WC (P-6m2), dissolved Ru, rich limits set by the pure elements or spontaneous vacancies, ignoring other compounds by DFT-r2SCAN (remark: this method missed its lab check; this route is in doubt) => equilibrium activation energy of diffusion by C vacancies, from its most stable site (W-rich) 10.99 eV, equilibrium activation energy of diffusion by C vacancies, from its most stable site (C-rich) 12.37 eV